{"formula": "tetragonal CoMnVTi", "sg": "P4mm", "xc": "r2SCAN+SOC", "anisotropy constant K [MJ/m³]": -0.12, "anisotropy energy E_ani [meV per magnetic atom]": -0.019}
{"formula": "orthorhombic PtRh6Fe5", "sg": "Cmmm", "xc": "DFT-r2SCAN", "principal component of the electric field gradient at the platinum site [×10²¹ V/m²]": 3.62, "Pt-site field-gradient asymmetry parameter": 0.68}